Compound  Case  Method  Remark  Energy relative to the preferred form with site symmetry m [eV]  Interatomic distance from Ta averaged over its first nearest neighbors (1NN) [Å]  min. NN distance of Ta [Å]  Longest bond length around Ta [Å]  Displacement Δr of Ta relative to the host lattice site [Å]  Total magnetization per dopant atom [Bohr magnetons]
InGaZnO4 in the R3m structure with 25% Ta occupancy of the Zn positions (dopant density 3.1×10²¹ cm⁻³)  crystal with Ga and Zn in separate layers, periodic array of neutral dopants, at the undoped r2SCAN lattice, second-lowest competing form, site symmetry 3m  r²SCAN  not checked against measurements  0.06  2.055  1.993  2.227  0.11  1.75